Simulation summary

With DFT-PBE, we obtain for CoCu₂Ti (P4mm, No. 99) (biaxially strained by +1.5% in the (001) plane, cell otherwise fixed) a density of states at the Fermi level of 0.521 states/eV per atom, an average band velocity magnitude at E_F of 3.231 10⁵ m/s and an energy difference ΔE with respect to the unstrained lattice of 4.701 meV/atom.